Crystal & Space group & Case & Functional & Remark & Result \\
\hline
aqueous cleavage of the Si-H bond of Si(SiH3)(PH2)(OH)-H (a cluster model of silicon with phosphorus) by HF & - & 3 additional explicit water molecules, 1 M etchant, associative mechanism & DLPNO-CCSD(T)/CBS//B3LYP-D4 plus ωB97M-V/SMD solvation & this method missed its lab check; the change with temperature is unreliable & log10 of the per-bond transition state theory rate in s⁻¹ at 80 °C in 1 M etchant 0.4 \\
bare Mo(110) versus α-cristobalite SiO2(101) with 4.9 Si-H per nm² & - & initial uptake of MoCl5 after the inhibitor (dimethylamino)trimethylsilane (100 Pa; a full layer wherever it stays), partial pressure of the precursor: 10 Pa & transition-state theory on rev-vdW-DF2//r2SCAN+rVV10 (no better than guessing on published processes) & this method missed its lab check on sticking probabilities; first steps on ideal surfaces, not a film's selectivity; the limits are for a further step that takes 1 s or no time; this approach missed its lab check on selectivity; uptake on Mo(110) may be too high & lower limit of log10 of the uptake rate on Mo(110) over that on H-terminated cristobalite (250 °C) 10; lower limit of log10 of the uptake rate on Mo(110) over that on H-terminated cristobalite (400 °C) 8.8; lower limit of log10 of the uptake rate on Mo(110) over that on H-terminated cristobalite (550 °C) 8; upper limit of log10 of the uptake rate on Mo(110) over that on H-terminated cristobalite (250 °C) 14.5; upper limit of log10 of the uptake rate on Mo(110) over that on H-terminated cristobalite (400 °C) 12.3; upper limit of log10 of the uptake rate on Mo(110) over that on H-terminated cristobalite (550 °C) 10.9 \\
Rh_6 on clean NiAl(110) & - & energetically best mounded or standing shape & r2SCAN+rVV10 & - & min. d(Rh–Rh), intracluster 2.55 Å; minimum distance to surface Al atoms 2.37 Å; net Bader charge of the cluster -4.04 e; net Hirshfeld spin moment of the cluster 4.7 μB; adhesion energy relative to the free cluster frozen in its supported geometry (positive = bound) 14.49 eV \\
amorphous HfO2 with 6.7×10¹⁴ OH/cm² & - & reaction O-H* + Hf(NMe2)4 → O-Hf(NMe2)3* + HNMe2 (Hf(NMe2)4 = tetrakis(dimethylamido)hafnium) at a full inhibitor layer of trichloro(propyl)silane (bound by Si(nPr)Cl3 + H* → SiC3H7Cl2* + HCl; 2.5 per nm²), 1.19 nm² surface unit cell, gas-phase pressure of 10 Pa & transition-state theory on HSE06-D3(BJ)//r2SCAN+rVV10 & not checked against measurements; a higher saddle may lie on the way; a surface atom is drawn up, over an unknown barrier; an unconfirmed saddle; one patch of a glass that a learned potential made; with estimated vibrations & activation energy for reaction out of the adsorbed state from the Arrhenius equation at 250 °C 1.91 eV; log10 of the rate constant from the adsorbed state in s⁻¹ at 250 °C -9.8; log10 of the reactive sticking probability at 250 °C -20.9 \\
gaseous BH(OH2)⁻ & - & doublet, in loosely held pieces, anion of: aquahydridoboron & ωB97X-D3(BJ) & more diffuse functions might bind the anion more & E_ZPE 0.626 eV; minimum harmonic frequency ω_min 59 cm⁻¹; highest ν_harm 4283 cm⁻¹ \\
monoclinic indium gallium zinc oxide (InGaZnO4) & P2/m, monoclinic & S hopping between interstitial positions, with its cations ordered, path: the lowest for long-range travel along one line, charge +2 & PBEsol & a rival form or path lies close; not checked against measurements & pressure derivative of the migration barrier, dE_m/dP 2.4 Å3; rate of change of the diffusion barrier with equibiaxial tensile strain in the (001) plane 75 meV/%; strain derivative of the migration barrier for uniaxial stress along [100] (tensile strain positive) 33 meV/% \\
Ge(111), with one H on each top Ge atom & - & etch step (*Ge)3Ge(OH) + HF(g) → (*Ge)2GeF(OH) + *GeH (HF breaking the Ge-Ge back bond), 1.25 nm² cell & r2SCAN+rVV10 & - & difference in outward supercell dipole between the transition state and the starting surface (TS minus surface) -0.03 e Å; Hirshfeld partial charge on the reacting fluorine in the transition state -0.16 e; Hirshfeld partial charge on the reacting hydrogen in the transition state 0.03 e; Δμ_z per cell (surface with adsorbed products − initial surface, z pointing out of the surface) -0.03 e Å \\
amorphous Si3N4 with 4.3 NH2 and 4.3 NH per nm² & - & H2O adsorbed on a full inhibitor layer of HCOOH (bound by HCOOH + NH2* → CHO2* + NH3; 4.3 per nm²), 1.16 nm² cell & optB88-vdW//r2SCAN+rVV10 & r2SCAN+rVV10 missed its lab check on layers' densities and losses; one patch of a glass that a learned potential made; the slab has a lower form & molecular adsorption energy (negative if bound) -0.51 eV \\
4H-carborundum & - & N at an interstitial site, net magnetization 1 μB (q = +2), 0 μB (q = +1) & HISS & such barriers missed their lab check, and real ones can be far lower & height of the crossing point above the initial-state minimum in the configuration coordinate diagram, hole capture at q = +1 0.05 eV; Marcus hole-capture barrier, q = +1 0.05 eV \\
gallium mononitride (GaN) & - & P dopant on a N site, charge +1, spin 1/2, about C1 symmetry, nucleus: Ga with 3 N at 1.93 Å and 1 P at 2.23 Å, 2.23 Å from the atom with the most spin & PBEsol on HSE06 geometries & - & ⁶⁹Ga nuclear quadrupole coupling eQV_zz/h 9.37 MHz; Voronoi atomic spin population ρ 0.001 electrons \\
orthorhombic LaPtGa & Pnma, orthorhombic & r2SCAN-relaxed structure, b < a < c & r2SCAN+SOC & - & average Fermi velocity 3.82 ×10⁵ m/s \\
the aqueous conversion of [Zn(C5H7O2)(OH)(H2O)3] (octahedral, singlet, ligand bound by 2 carbonyl O) to [Zn(C5H7O2)(OH)(H2O)] (tetrahedral, singlet, ligand bound by 2 carbonyl O) & - & balanced by liquid water; ligand, in any protonation state: acetylacetonate & LC-ωPBE-D3(BJ)/SMD//B3LYP-D4 with no outer waters & not checked against measurements & standard Gibbs energy difference (products − reactants) at 25 °C -27.1 kJ mol⁻¹ \\